According to r2SCAN, ordered ScTe0.75Se0.25 in Pm-3m, cubic (remark: doubtful: the cell and its end members may not have kept one structure) has an energy of mixing from ScSe and ScTe in the Fm-3m structure of 46.26 meV/atom.